orthorhombic TaNb₂Ge₆ in C222; r²SCAN; lattice constant a 4.975 Å; lattice constant b 8.620 Å; lattice constant c 6.764 Å; density 9.188 g/cm³; mean distance to the nearest neighbour 2.664 Å; shortest distance between two atoms 2.657 Å